Crystal, Theory, Shortest interatomic distance across the interface [angstrom], Interface dipole barrier [eV]
Pnma PtSi(101) on P-4m2 InGaSb2(100) [zincblende (110)], r2SCAN+rVV10, 2.42, 0.80
P63/mmc MnBi(10-10) on I-42m Cu2CdGeTe4(110), r2SCAN+rVV10, 2.59, -0.46
Fm-3m Ni (111)/P-3c1 Mg4Ta2O9 (0001) interface, r2SCAN+rVV10, 2.74, 1.05
P3112 V6C5 (0001)/Pnma ScAlO3 (110) interface, r2SCAN+rVV10, 1.95, 0.63